ScCr2B2 (I4/mmm, No. 139)
functional: r2SCAN
absorption cross section per unit volume of a small sphere in water from 400 to 700 nm: 9.5 μm²/μm³
absorption cross section per unit volume of a small sphere in water from 700 to 1350 nm: 4.0 μm²/μm³

MgRhIn4 (I4/mcm)
functional: r2SCAN
absorption cross section per unit volume of a small sphere in water from 400 to 700 nm: 13 μm²/μm³
absorption cross section per unit volume of a small sphere in water from 700 to 1350 nm: 5.2 μm²/μm³

AgAu4Zn3 (P4/mmm, No. 123)
functional: r2SCAN
absorption cross section per unit volume of a small sphere in water from 400 to 700 nm: 22 μm²/μm³
absorption cross section per unit volume of a small sphere in water from 700 to 1350 nm: 1.1 μm²/μm³

BaYB12 (P4/mmm)
functional: r2SCAN
absorption cross section per unit volume of a small sphere in water from 400 to 700 nm: 4.6 μm²/μm³
absorption cross section per unit volume of a small sphere in water from 700 to 1350 nm: 21 μm²/μm³

NiIr2Se4 (Fd-3m)
functional: r2SCAN
absorption cross section per unit volume of a small sphere in water from 400 to 700 nm: 14 μm²/μm³
absorption cross section per unit volume of a small sphere in water from 700 to 1350 nm: 8.5 μm²/μm³

CaNi2Al9 (P6/mmm, No. 191)
functional: r2SCAN
absorption cross section per unit volume of a small sphere in water from 400 to 700 nm: 9.2 μm²/μm³
absorption cross section per unit volume of a small sphere in water from 700 to 1350 nm: 3.9 μm²/μm³

Sr7Nb6O21 (R-3, No. 148)
functional: r2SCAN
absorption cross section per unit volume of a small sphere in water from 400 to 700 nm: 0.38 μm²/μm³
absorption cross section per unit volume of a small sphere in water from 700 to 1350 nm: 19 μm²/μm³

PdGa3 (Pnma, No. 62)
functional: r2SCAN
absorption cross section per unit volume of a small sphere in water from 400 to 700 nm: 11 μm²/μm³
absorption cross section per unit volume of a small sphere in water from 700 to 1350 nm: 3.5 μm²/μm³

Fe3AuN (Pm-3m, No. 221)
functional: r2SCAN
absorption cross section per unit volume of a small sphere in water from 400 to 700 nm: 14 μm²/μm³
absorption cross section per unit volume of a small sphere in water from 700 to 1350 nm: 6.2 μm²/μm³

La2RuPdN (P4/mmm, No. 123)
functional: r2SCAN
absorption cross section per unit volume of a small sphere in water from 400 to 700 nm: 22 μm²/μm³
absorption cross section per unit volume of a small sphere in water from 700 to 1350 nm: 5.5 μm²/μm³

Na2Au3Si2 (C2/m)
functional: r2SCAN
absorption cross section per unit volume of a small sphere in water from 400 to 700 nm: 18 μm²/μm³
absorption cross section per unit volume of a small sphere in water from 700 to 1350 nm: 6.6 μm²/μm³

AuGa (Pnma)
functional: r2SCAN
absorption cross section per unit volume of a small sphere in water from 400 to 700 nm: 9.2 μm²/μm³
absorption cross section per unit volume of a small sphere in water from 700 to 1350 nm: 2.9 μm²/μm³